{"formula": "Ga2AlPAs2", "sg": "C2/m", "xc": "DFT-HSE06", "density of states within about 0.4 eV of the Fermi level [states/eV per atom]": 0.378, "energy of mixing from Al3PAs2 and Ga3PAs2 in the Immm structure [meV/atom]": 13.19}
{"formula": "Ni4CoHf", "sg": "F-43m", "case": "neutral hafnium monovacancy (V_Hf), 24-atom supercell", "xc": "DFT (LDA)", "density of states within about 0.4 eV of the Fermi level [states/eV per atom]": 1.493, "spin polarisation near the Fermi level [%]": -51.13, "net spin moment of the cell [μB]": 11.28, "largest spin moment on one atom [μB]": 1.674}
{"formula": "α-MoFeO4", "case": "cobalt-for-iron substitution (Co_Fe) (site 1 of 2), substitution level 1/4", "xc": "DFT (LDA)", "density of states within about 0.4 eV of the Fermi level [states/eV per atom]": 0.406, "spin polarisation near the Fermi level [%]": -98.49, "net spin moment of the cell [μB]": 15, "largest spin moment on one atom [μB]": 3.569}
{"formula": "ZnGeAs2", "sg": "P-4m2", "case": "Sn substituting for Ge, 1 in 8", "xc": "DFT (LDA)", "density of states within about 0.4 eV of the Fermi level [states/eV per atom]": 0.085}
{"formula": "CoRh", "sg": "P3m1", "case": "silver-for-rhodium substitution (Ag_Rh) (site 5 of 7), 14.3% Ag doping", "xc": "PBEsol+SOC", "density of states within about 0.4 eV of the Fermi level [states/eV per atom]": 1.255, "net spin moment of the cell [μB]": 13.72, "largest spin moment on one atom [μB]": 1.884, "largest orbital moment on one atom, in size [μB]": 0.102}
{"formula": "NiCoMo2", "sg": "I4/mmm", "xc": "r2SCAN+rVV10", "density of states within about 0.4 eV of the Fermi level [states/eV per atom]": 0.703, "spin polarisation near the Fermi level [%]": 24.41, "largest spin moment on one atom [μB]": 1.317}
{"formula": "SnNiSb", "sg": "R-3m", "xc": "DFT (LDA)", "density of states within about 0.4 eV of the Fermi level [states/eV per atom]": 0.515}
{"formula": "AgPd2Mg", "sg": "P4/mmm", "xc": "DFT-r2SCAN", "remark": "doubtful: the average over energy may be far from the value at the Fermi level itself, and can even change the other way", "density of states within about 0.4 eV of the Fermi level [states/eV per atom]": 0.305}